Simulation summary

Crystal & Case & Theory & Remark & Result \\
\hline
gas-phase ligand transfer SiH2Br2 + SiH4 → SiH3Br + SiH3Br & - & CCSD(T)//ωB97X-D3(BJ) & not checked against measurements; its basis overbinds saddles with such heavy atoms, so the barrier is probably too low & enthalpy of activation at 298 K (singlet pathway, from separated reactants) 179.0 kJ mol⁻¹ \\
Si2N2O in the amorphous state & reaction Si-O + H2S → Si-SH + H-O of one molecule with one Si-O bond, for one representative 1.64 Å Si–O bond, attacked Si coordinated by 1 O and 3 N, leaving O by 2 Si, Si–O–Si angle 133° & r2SCAN+rVV10 & this method missed its lab check on reaction energies; a learned potential made the glass; the attacked bond doesn't fully break & reaction energy ΔE referenced to the isolated molecule and the bare glass, negative if favorable 2.40 eV \\
Cl/Cu(111) with 9.1 Cl per nm² added to the bare surface & one impact of a neutral 35 eV Ar atom, polar angle 0°, aim offset 0.1 Å from the middle of the largest open gap between the top atoms, incoming line 0.09 Å from Cu (0.5 Å below top) and 1.39 Å from Cu (2.5 Å below top), 0 K substrate, depths below the host's highest atom, negative above it & r2SCAN molecular dynamics & one trajectory, not a mean & projectile depth at 1 fs -3.49 Å; projectile depth at 6 fs -2.84 Å; projectile depth at 11 fs -2.19 Å; projectile depth at 16 fs -1.54 Å; projectile depth at 21.4 fs -0.90 Å; projectile depth at 23.9 fs -0.71 Å \\
amorphous Ga-Zn-O with Ga:Zn = 1:5 & O atom (bonded to 4 Zn; 3.08 Å from the defect) at an O vacancy (charge 0; the missing O was bonded to 4 Zn; nearest metals Zn at 1.5 Å, Zn at 1.7 Å, Zn at 2.4 Å, Zn at 2.9 Å and Zn at 3.0 Å) & LAK on r2SCAN geometries & such values missed their lab check; a learned potential made the glass; includes a lasting rearrangement of the glass & ¹⁷O C_Q -2.03 MHz \\
non-crystalline In–Ga–Zn oxide with [In]:[Ga]:[Zn] = 3:2:1 & Zn atom (bonded to 5 O; 3.85 Å from the defect) at an O vacancy holding two H (charge +2; as one H on metal and a hydroxyl; the missing O was bonded to 2 In and 1 Ga; nearest metals In at 2.0 Å, In at 2.1 Å, Ga at 2.8 Å, Ga at 3.0 Å and Ga at 3.4 Å) & LAK on r2SCAN geometries & such values missed their lab check; a learned potential made the glass & ⁶⁷Zn quadrupolar coupling constant C_Q 21.9 MHz \\
Si42C10O64 model of amorphous silicon oxycarbide containing 9 at.% carbon and no hydrogen & reaction Si-C + CH3OH → Si-OCH3 + H-C of one molecule with one Si-C bond, attack at Si with 2 O and 2 C nearest neighbors, breaking a typical 1.92 Å bond to C, which has 4 Si neighbors and bond angles of 100°, 110° and 113° with that bond & r2SCAN+rVV10 & the glass is a bond-switching model & ΔE_ZPE (free gas + empty glass → pre-reactive complex) 0.04 eV; ZPE of the transition state minus that of the free gas and the empty glass -0.06 eV; ZPE-corrected minus uncorrected reaction energy (both measured from the free gas and the empty glass) 0.10 eV \\
HF2⁻-induced Si–Si cleavage of SiH2(SiH3)-SiH3 in water (cluster model for Si) & 2 extra explicit H2O, [etchant] = 1 M, associative pathway & LC-ωPBE-D3(BJ)/SMD//B3LYP-D4 & this method missed its lab check & free energy of the pre-reaction complex with respect to the isolated reactants at 25 °C 29.8 kJ mol⁻¹; ΔG‡(TS1) vs. separated reactants (Si–F formation, 25 °C) 72.6 kJ mol⁻¹; relative Gibbs energy of intermediate 1 (adduct, 25 °C, separated reactants = 0) 68.0 kJ mol⁻¹; Gibbs free energy change at 25 °C from the separated reactants to the second intermediate, with the bond broken and a new group bonded to the central atom 111.6 kJ mol⁻¹; ΔG of TS3 vs. separated reactants (Si-O bond forming, 2 H transfers, 25 °C) 115.4 kJ mol⁻¹; product-complex free energy at 25 °C, referenced to the free reactants -55.3 kJ mol⁻¹ \\
wurtzite ZnO alloyed with Na and Ga at 8.33% and 8.33% of the cation sites, respectively & zero stress, one Zn40Na4Ga4O48 SQS supercell, coherent switching path through the planar layered-hexagonal structure & HSE06 on r2SCAN+rVV10 geometries & - & calculated VBM–CBM gap (at the transition state) 2.5 eV \\
MgO(111) hydroxylated to 13.1 bridging OH per nm² & band of the C-H stretch of CH3 bonded to N (mixed with the antisymmetric C-H stretch of CH3 bonded to N; the 2nd highest in wavenumber of 3 such; 5 modes per cell) at the reacting site after the step O-H* + Hf(NMe2)4 → O-Hf(NMe2)3* + HNMe2, lateral cell size 0.9 nm² & DFT-PBEsol & the product may have lower forms & mean bond distance of the stretching bonds 1.114 Å \\
homogeneous gas reaction in which WHCl4 and SiH4 swap ligands to yield WH2Cl3 and SiH3Cl & - & transition-state theory with Eckart tunneling on ωB97M-V//ωB97X-D3(BJ) (ωB97X-V for some structures) & not checked against measurements; strong spin-orbit coupling is left out & log10 of the high-pressure-limit rate constant (cm³ molecule⁻¹ s⁻¹) at 100 °C -19.9; log10 of the high-pressure-limit rate constant (cm³ molecule⁻¹ s⁻¹) at 200 °C -18.6; log10 of the high-pressure-limit rate constant (cm³ molecule⁻¹ s⁻¹) at 300 °C -17.7; log10 of the high-pressure-limit rate constant (cm³ molecule⁻¹ s⁻¹) at 400 °C -17.0 \\
gallium mononitride (GaN) & point defect Re_Ga, charge +1, spin 1/2, about Cs symmetry, nucleus: Ga with 4 N at 1.93 to 1.98 Å, 3.28 Å from the atom with the most spin, mean of 2 alike & DFT-HSE06 & the isotropic part lacks core polarization & isotropic hyperfine parameter a(⁶⁹Ga) 54.7 MHz; axial hyperfine coupling constant b of ⁶⁹Ga (with A∥ = a + 2b) 3.52 MHz \\
the reaction SiH3CH3* → SiH2CH3* + H* on Si-terminated MnP-type RhSi(011) (axes b < a < c) precovered with 4.4 PF3 per nm² & 1.58 nm² cell & RPBE//rev-vdW-DF2 & not checked against measurements & Δ_rE for separately adsorbed species 0.45 eV \\
Ti(0001) with 3.4 F/nm² on the terrace & etch step *TiF + *F → TiF2(g) (the Ti is an adatom, and takes F from the terrace), lateral cell area of 1.19 nm² & transition-state theory on RPBE//r2SCAN+rVV10 & not checked against measurements; its electronic state is in doubt; r2SCAN+rVV10's magnetism here may be an artefact; the products lie above the transition state & log10(k/s⁻¹) for barrier crossing at 25 °C 4.1; log10(k/s⁻¹) for barrier crossing at 250 °C 7.9; log10(k/s⁻¹) for barrier crossing at 600 °C 9.9 \\
joint attack of aqueous HF and H3O⁺ on cluster-modeled low-k organosilicate (Si(CH3)(OH)2-OH) with Si-O bond rupture & microsolvated by 3 additional H2O, c(preassociated etchant) = 1 mol/L, associative path & ωB97M-V/SMD//B3LYP-D4 & this method missed its lab check & product-complex free energy at 25 °C, referenced to the free reactants -12.1 kJ mol⁻¹ \\
Cl2 adsorbed on bare bixbyite In2O3(111) & coverage 0.56 per nm², reacted: split into Cl (on O) and Cl (on In), 1 Cl-Cl bond opened & r2SCAN+rVV10 & not checked against measurements; other products may be lower & ΔE_ads, reactive, from the gas phase (exothermic < 0) -2.07 eV \\
β-Si3N4(10-10) with 4.5 × 10¹⁴ NH2/cm² and 4.5 × 10¹⁴ NH/cm² & etch step (*N)3Si(OH) + H2O(g) + H2O(g) → (*N)2Si(OH)2 + *NH + H2O(g) (H2O breaking the Si-N back bond, with a second H2O as the proton's relay), periodic slab with a lateral area of 1.32 nm² & RPBE//r2SCAN+rVV10 & r2SCAN+rVV10 missed its lab check on barriers & intrinsic activation barrier (referenced to the adsorbed reactants) 2.98 eV; transition-state energy minus the sum of the isolated reactant energies 2.50 eV; reverse barrier height measured from the adsorbed product state 1.72 eV \\